DFT results

1. Ni₅Ir₁₀Au₃ (space group P-3m1, #164): DFT-r2SCAN (remark: the magnetic order is undecided) largest atomic moment 0.80 μB, magnetisation 0.18 T, size of the spin polarisation at Fermi level 22 %, lead of parallel spins over the best other order 1 meV per magnetic atom
2. Sr5GdYAl(BO3)6 (space group P1): DFT-r2SCAN largest atomic moment 6.86 μB, magnetisation 0.00 T, lead of parallel spins over the best other order -17 meV per magnetic atom
3. KSr₃Ir₆O₁₉ (space group R3, #146): DFT-r2SCAN largest atomic moment 0.51 μB, magnetisation 0.00 T, size of the spin polarisation at Fermi level 0.00 %, lead of parallel spins over the best other order -18 meV per magnetic atom
4. MnN (space group P4/mmm): r2SCAN+U (remark: the magnetic order is undecided) largest atomic moment 3.83 μB, magnetisation 0.23 T, size of the spin polarisation at Fermi level 24 %, lead of parallel spins over the best other order -128 meV per magnetic atom [measured: MnN (θ, tetragonally distorted rocksalt, I4/mmm): ordered moment = 3.3 μB (for Mn, 298 K, neutron powder diffraction)]
5. Ac2FeAlO6 (space group R-3): DFT-HSE06 largest atomic moment 4.02 μB, magnetisation 0.00 T, lead of parallel spins over the best other order -12 meV per magnetic atom
6. MgNiPt5Au3 (space group C2/m): DFT-r2SCAN largest atomic moment 1.16 μB, magnetisation 0.00 T, size of the spin polarisation at Fermi level 0.00 %, lead of parallel spins over the best other order -5 meV per magnetic atom
7. Pd₂FeAl (space group I4/mmm, #139): DFT-r2SCAN largest atomic moment 3.26 μB, magnetisation 0.00 T, size of the spin polarisation at Fermi level 0.00 %, lead of parallel spins over the best other order -21 meV per magnetic atom
8. LiFeIr3Al (space group P3m1): DFT-r2SCAN largest atomic moment 3.25 μB, magnetisation 0.00 T, size of the spin polarisation at Fermi level 0.00 %, lead of parallel spins over the best other order -121 meV per magnetic atom
9. GeV₂O₆ (space group C2/m, #12): r2SCAN+U largest atomic moment 0.77 μB, magnetisation 0.00 T, lead of parallel spins over the best other order -0.8 meV per magnetic atom
10. RbSr3Cu11AuO16 (space group Cm): DFT-HSE06 largest atomic moment 0.70 μB, magnetisation 0.03 T, lead of parallel spins over the best other order -99 meV per magnetic atom
11. MnFe₂Al₃ (space group Pmmm, #47): DFT-r2SCAN largest atomic moment 3.02 μB, magnetisation 0.00 T, size of the spin polarisation at Fermi level 0.00 %
12. Pb7LaGdTh7Cl48 (space group P1): r2SCAN+rVV10 (remark: the magnetic order is undecided) largest atomic moment 6.94 μB, magnetisation 0.04 T, lead of parallel spins over the best other order 0.0 meV per magnetic atom
13. Ni₆CuZnN₂ (space group Pm-3m, #221): DFT-r2SCAN (remark: the magnetic order is undecided) largest atomic moment 0.15 μB, magnetisation 0.10 T, size of the spin polarisation at Fermi level 44 %, lead of parallel spins over the best other order 1 meV per magnetic atom
14. Rb₄Gd₂MgHfO₈ (space group Cmcm, #63): r2SCAN+rVV10 largest atomic moment 6.84 μB, magnetisation 0.00 T, lead of parallel spins over the best other order -2 meV per magnetic atom
15. nickel(II) aluminate (space group Fd-3m, #227): DFT-r2SCAN largest atomic moment 1.61 μB, magnetisation 0.00 T, lead of parallel spins over the best other order -9 meV per magnetic atom
16. Ge₃₁TcTe₃₂ (space group R3m, #160): r2SCAN+rVV10 largest atomic moment 3.32 μB, magnetisation 0.00 T, lead of parallel spins over the best other order -77 meV per magnetic atom
17. BaCoGaGe₂ (space group I4mm, #107): DFT-r2SCAN largest atomic moment 1.30 μB, magnetisation 0.00 T, size of the spin polarisation at Fermi level 0.00 %, lead of parallel spins over the best other order -22 meV per magnetic atom
18. CuTa2O6 (space group Immm): DFT-r2SCAN largest atomic moment 0.67 μB, magnetisation 0.00 T, lead of parallel spins over the best other order -8.3 meV per magnetic atom
19. NiPd₄Pt₃ (space group I4/mmm, #139): DFT-r2SCAN largest atomic moment 1.29 μB, magnetisation 0.00 T, size of the spin polarisation at Fermi level 0.00 %, lead of parallel spins over the best other order -19 meV per magnetic atom
20. V₅S₆ (space group C2/m, #12): DFT-r2SCAN largest atomic moment 2.08 μB, magnetisation 0.00 T
21. Co₇AuAs₁₆O₄₈ (space group C2/m, #12): r2SCAN+U (remark: the magnetic order is undecided) largest atomic moment 2.68 μB, magnetisation 0.03 T, lead of parallel spins over the best other order -8 meV per magnetic atom
22. Y₃O₂ (space group P-3m1, #164): DFT-r2SCAN largest atomic moment 0.36 μB, magnetisation 0.00 T, size of the spin polarisation at Fermi level 0.00 %, lead of parallel spins over the best other order -5 meV per magnetic atom
23. Cu16Cd8Sn7MoTe24Se7Br (space group Cm): r2SCAN+rVV10 (remark: the magnetic order is undecided) largest atomic moment 2.13 μB, magnetisation 0.02 T, lead of parallel spins over the best other order 0.0 meV per magnetic atom
24. RbCuGaSb₂O₈ (space group P4₂/m, #84): DFT-r2SCAN largest atomic moment 0.70 μB, magnetisation 0.00 T, lead of parallel spins over the best other order -2 meV per magnetic atom